Computed values

Crystal  Symmetry  Method  Remark  net spin moment [μB/atom]
BiTeI  P-3m1, no. 164  vdW-DF-cx  -  0.00
Li12Cu5Cl9  Amm2, no. 38  rev-vdW-DF2  -  0.00
T2 phase W5SiB2  -  GGA-PBEsol  -  0.00
SrB2C2  I4/mcm, no. 140  r2SCAN+rVV10  -  0.00
Ca3ZnN4  P4/mmm, no. 123  r²SCAN  -  0.00
Sc2In6SnC  R-3m, no. 166  r²SCAN  -  0.00
PrRhC2  Amm2, no. 38  r²SCAN  4f moments left out  0.00
CdSnS3  R-3, no. 148  r2SCAN+rVV10  -  0.00
Li2Al  Cmcm  r2SCAN+rVV10  -  0.00
PdPt2CdIn2  Cmmm  r2SCAN+rVV10  -  0.00
tetragonal Mo5Si3  I4/mcm  r²SCAN  -  0.00
Li2MgIrSi  R3m  r²SCAN  -  0.00
K2ZnCl4  Pnma, no. 62  r2SCAN+rVV10  -  0.00
NiSbTe  P3m1, no. 156  r2SCAN+rVV10  -  0.00
Cs2LiBiF6  Fm-3m, no. 225  HSE  -  0.00
LuYBi2  R-3m, no. 166  r²SCAN  -  0.00
Dy2OS2  Pnma, no. 62  r²SCAN  4f moments left out  0.00
K7Na3Cl10  Cmmm  GGA-PBEsol  -  0.00
CaC2O2N2  R3c, no. 161  HSE  -  0.00
BaRhSn2Sb  I4mm, no. 107  GGA-PBEsol  -  0.00
K3AuS  Pm-3m, no. 221  r²SCAN  -  0.00
Ta2GaC MAX phase  -  r²SCAN  -  0.00
TmNiSn  Pnma  r²SCAN  4f moments left out  0.00
Bi2Se3  P-3m1, no. 164  r2SCAN+rVV10  -  0.00